DFT-PBEsol gives SnNi₆Ca₂C (R3̄m, no. 166) ((0001) plane strained biaxially by +2.4%) a calculated energy band gap of 0.00 eV.
N12-SX gives C₁₄H₂₄N₂NiO₁₅P₄ (C2/c, no. 15) ((001) plane strained biaxially by +1%) a calculated energy band gap of 4.04 eV.
As measured, unstrained NbIr (phase not stated) has a band gap of 0 eV (a metal, no gap). HSEsol gives NbIr (P4/mmm) (+2% uniaxial strain along [001]) a calculated energy band gap of 0.00 eV.
DFT-PBEsol predicts that Rh₂Cu₂WNb (Imm2, no. 44) has a calculated energy band gap of 0.00 eV.
MN15-L gives Ru₃WNbV (P4mm, no. 99) a calculated energy band gap of 0.00 eV.
hybrid DFT (HSE06) gives Ge₂Te₅ (C2/m, no. 12) (sheared by +5.4% between the [100] and [010] axes) a calculated energy band gap of 0.76 eV.
DFT-PBEsol predicts that Pb₇Sc₃ (Cmmm, no. 65) has a calculated energy band gap of 0.00 eV.
DFT-PBEsol gives Li₂TeF₆ (P3̄1c, no. 163) a calculated energy band gap of 3.63 eV.